First-principles data

PBEsol ΔSCF on r2SCAN+rVV10 geometries predicts that an O atom (in O4Ru; bonded to Ru, and to Si of the surface) of reacted RuO4 (turned into CH3O4Ru (with CH3 from the slab, on Si)) on amorphous SiO2 with 4.1 Si-CH3 per nm² (coverage 0.69 per nm²) (remark: its lab check passed, but had no case like this; one small patch, and a learned potential made the glass; other products may be lower) has a binding energy E<sub>b</sub> of the oxygen 1s level with respect to the vacuum level of the surface without adsorbates (calibrated to one measured line) of 537.07 eV and an O 1s chemical shift referenced to the substrate's own O 1s line of -0.24 eV.